DFT results

formula	symmetry	case	method	remark	result
one Pt atom on a perfect InSe monolayer without a substrate	-	-	r2SCAN+rVV10	not checked against measurements; a trap on the path costs more to leave	barrier to pass through the sheet from where it lands 0.69 eV
atomic F adsorbed on W(110), with half a layer of O in threefold hollows (2×1)	-	coverage 0.88 per nm²	vdW-DF2	-	shortest bond from adsorbate F to surface W 2.13 Å
beta-Si₃N₄	#176	phosphorus on the nitrogen site, charge +1, spin 1/2, on the N site with 3 Si at a mean 1.73 Å, about C3h symmetry, nucleus: N with 3 Si at 1.76 Å, 2.78 Å from the atom with the most spin, mean of 2 alike	HSE06	this charge is never the stable one	principal ¹⁴N hyperfine value (smallest in size) 11.2 MHz; principal ¹⁴N hyperfine value (middle in size) 11.2 MHz; principal ¹⁴N hyperfine value (largest in size) 29.6 MHz; core-polarization part of the isotropic ¹⁴N hyperfine coupling -5.92 MHz
*BHN(C(CH₃)(NCH₃))(CH₃) → *Me-amd + *BH over Ru(101̄5)	-	Me-amd: N,N'-dimethylacetamidinate	optB88-vdW//rev-vdW-DF2	not checked against measurements; a bond is so stretched that an adsorbate may be little more than its pieces	reaction energy (each species adsorbed separately) -0.18 eV
cyclic adsorbate cyclo[C(CH₂CH₃)CH₂CH₂CH₂CH] on a Rh(211) slab	-	-	rev-vdW-DF2	-	zero-point energy change on adsorption -0.05 eV; net Bader charge on the adsorbate -0.09 e; work function change on adsorption (one adsorbate per 1.07 nm²) -0.76 eV; highest harmonic wavenumber of the adsorbate 3013 cm-1
TaSi₂	#180	isolated 0.44 nm thick (0001) slab, 2 atomic layers, 300 K, current along [10-10]	RPBE on rescaled r2SCAN geometries	not checked against measurements	ballistic conductance per width (Fermi level shifted by -0.2 eV) 3.95 G₀/nm; ballistic conductance per width (Fermi level shifted by -0.1 eV) 4.64 G₀/nm; ballistic conductance per width (Fermi level shifted by +0.1 eV) 4.52 G₀/nm; ballistic conductance per width (Fermi level shifted by +0.2 eV) 3.88 G₀/nm
polar orthorhombic HfO₂ (space group 29) with cation-site La at 6.25% and compensating O vacancies on 1.56% of the O sublattice	-	stress-free, one quasi-random Hf30La2O63 cell	r2SCAN	-	mean static permittivity (at fixed strain) 22.8; static permittivity along the long axis a (at fixed strain) 20.4; static permittivity along b (at fixed strain) 24.0; static permittivity along the polar axis c (at fixed strain) 23.8
surface-hydroxylated m-HfO₂(1̄11) (2.3 OH_t and 2.3 OH_br per nm²)	-	surface O atom (bonded to Hf, and to Hf of the adsorbate; accepting an H bond from O; level with the adsorbate-free surface's top heavy atom) beside the adsorbed product of the step O-Hf(NEtMe)3* → O-HfH(NEtMe)2* + MeN=CHMe (earlier: Hf(NEtMe)4 binds at O-H and loses NEtMe as HNEtMe), coverage 0.76 per nm²	r2SCAN on r2SCAN+rVV10 geometries	the product may have lower forms	Bader charge of O (ground state) -1.23 e; Bader charge of O (with the core hole, counting its charge) -0.74 e
the gas-phase dissociative ionization e⁻ + GaCl2(OiPr) → GaCl2⁺ + OiPr + 2 e⁻	-	-	ωB97M-V//ωB97X-D3(BJ)	not checked against measurements	thermochemical threshold energy at 0 K 11.81 eV
Ga3≡N• dangling bond near the Al₂O₃/GaN(0001) interface	-	1.1 Å into the GaN from interface 2, the N face, (000-1), of GaN against Al2O3, total charge +1, reaction: among the atoms of N-H + H on an anion, a step that breaks N-H, Al-O, Al-O, Al-O and O-H and forms N-H, Al-O, O-Al, Al-O and O-H	HSE06	one path at one site in one model; not checked against measurements	reaction energy (final less initial state) -0.25 eV
amorphous SiO₂ with 4.1×10¹⁴ OH/cm²	-	reaction O-H* + Ru(PhEt)(Et-chd) → O-Ru(PhEt)(Et-chd·H)* (Ru(PhEt)(Et-chd) = (1-ethyl-1,4-cyclohexadiene)(ethylbenzene)ruthenium) at a full inhibitor layer of bis(dimethylamino)dimethylsilane (bound by SiMe2(NMe2)2 + H* → SiC4H12N* + C2H7N; 2.1 per nm²), less one molecule per cell,, 1.45 nm² cell	r2SCAN+rVV10	not checked against measurements; one patch of a glass that a learned potential made; the reference layer relaxed to a lower form; the slab has a lower form	reaction energy (from the separated reactants to the adsorbed products) -0.11 eV
(001)-oriented freestanding β-Ga₂O₃ (C2/m) film 6 cation layers thick	-	indexed on a 12.2 × 3.0 × 5.8 Å cell, 2×1 cell, with 1 × (3 O replaced by 2 N) on each face per 37 Å² cell	r2SCAN+rVV10	not checked against measurements; the k-mesh can miss a band edge	electron affinity (from the bulk band edge, mean of both faces) 5.38 eV
an α-In2Se3-type monolayer of Ga2Se3	-	at +2% biaxial strain, relaxed from a polar start, fourfold metal below and sixfold above	r2SCAN	not checked against measurements; another form is lower than the polar one	lattice constant 3.869 Å; thickness between its outer atomic planes 6.22 Å; height of the middle anion above the metals' mean 0.371 Å; out-of-plane 2D polarization (positive upward) -10.64 pC/m; electrostatic potential step (vacuum above minus below) -1.202 V; mean in-plane 2D stress (positive if tensile) 2.46 N/m
GaCl₃(C₂H₄)(g) dissociating to GaCl₃(g) and C₂H₄(g)	-	-	CCSD(T)//ωB97X-D3(BJ)	not checked against measurements	bond dissociation energy at 0 K 0.43 eV
one Rh atom on free-standing pristine monolayer 1T-PtSe2	-	-	r2SCAN+rVV10	not checked against measurements; may not be converged; a trap on the path costs more to leave	barrier to pass through the sheet from where it lands 1.36 eV
isolated system of one neutral silicon atom and one neutral lutetium atom	-	lowest electronic state found, head-on collision, by centre-of-mass energy	scalar-relativistic LDA	not checked against measurements	distance of closest approach (at 1000 eV) 0.555 Å; distance of closest approach (at 3000 eV) 0.3869 Å